First-principles data

## α-cristobalite SiO2(101) with 4.9 single silanols per nm², reaction O-WF5* + H2 → O-WHF4* + HF (co-reactant's ligand exchange; following O-H* + WF6 → O-WF5* + HF; the grafted W is bonded to one O of the surface), 1.63 nm² cell
rev-vdW-DF2//r2SCAN+rVV10 results
remark: r2SCAN+rVV10 missed its lab check on barriers
Ea (relative to the adsorbed state): 1.71 eV
transition state energy with respect to the isolated reactants: 1.64 eV
barrier for the back reaction of the adsorbed products: 0.56 eV
energetic span of the reaction path, desorption included (largest rise from any state to a later one): 1.71 eV